Computed values

## amorphous In-Ga oxide (In:Ga = 2:1), Ga atom (bonded to 4 O; 3.91 Å from the defect) at an O vacancy holding two H (charge +2; as one H on metal and a hydroxyl; the missing O was bonded to 1 In and 2 Ga; nearest metals Ga at 1.8 Å, Ga at 2.0 Å, In at 2.6 Å, In at 3.3 Å and In at 3.3 Å)
HSE06 on r2SCAN geometries results
remark: such values missed their lab check; a learned potential made the glass; includes a lasting rearrangement of the glass
⁷¹Ga quadrupole coupling constant (C_Q): 21.9 MHz